{"formula": "Hf4Mn2Fe5Co", "sg": "C2/m", "xc": "PBEsol+DMFT", "max. long-lived d moment (PM state) [μB]": 1.100, "maximum instantaneous local moment of a d shell [μB]": 2.288, "mass enhancement m*/m": 1.863}
{"formula": "MoO3-II", "case": "substitutional cobalt on the molybdenum site, 1 out of 8", "xc": "PBEsol+DMFT", "max. long-lived d moment (PM state) [μB]": 0.795, "maximum instantaneous local moment of a d shell [μB]": 1.644}